First-principles data

[HSE06] wurtzite indium antimonide (remark: doubtful: the gap is so narrow that the bands may be crossed or inverted): calculated minimum direct band gap = 0.110 eV [measured: InSb (sphalerite, F-43m): band gap = 0.17 eV (300 K, direct)]